Crystal & Case & Theory & Remark & Result \\
\hline
TaC(001)/m-HfO2(001)/TaC(001) stack with an interstitial H & distance to the outermost electrode plane 1.9 Å, interface 1, sheet density 7.5×10¹³ cm⁻² & LAK & one site in one model; not checked against measurements & formation energy at the electrode's Fermi level (against H2 molecules) -0.29 eV \\
a-Si2N2O surface with 1.7 NH2 nm⁻², 3.4 OH nm⁻² and 3.4 NH nm⁻² & reaction N-H* + GeCl4 → N-GeCl3* + HCl, supercell area of 1.18 nm² & optB88-vdW//r²SCAN+rVV10 & not checked against measurements; its edge-sharing tetrahedra may be unusually reactive; one patch of a glass that a learned potential made; the slab has a lower form & reaction energy (from the separated reactants to the adsorbed products) -0.45 eV; reaction energy (from the separated reactants to the separated products) -0.01 eV; desorption energy of the gaseous product 0.44 eV \\
gas-phase ion-pair formation e⁻ + PHEt → PEt⁺ + H⁻ + e⁻ & - & PBE0-D3(BJ)//ωB97X-D3(BJ) & not checked against measurements & thermochemical threshold energy at 0 K 10.60 eV \\
Si(100)-(2×1), with one Cl on each dimer atom & reaction GeCl4 → GeCl3* + Cl* (opening one of the surface's Si-Si bonds), 1.18 nm² cell, gas at 10 Pa & transition-state theory on r²SCAN+rVV10 & this method missed its lab check on sticking probabilities; a higher saddle may lie on the way; its electronic state is in doubt; the saddle covers only part of the step & Arrhenius activation energy of the reaction from the adsorbed state (250 °C) 2.18 eV; log10 of the prefactor of the reaction from the adsorbed state in s⁻¹ (250 °C) 12.2; log10 of the rate constant of the reaction from the adsorbed state in s⁻¹ (250 °C) -8.7; log10 of the reverse rate constant in s⁻¹ (250 °C) 6.9; log10 of the forward rate per site in s⁻¹, ignoring the reverse reaction (250 °C) -18.6 \\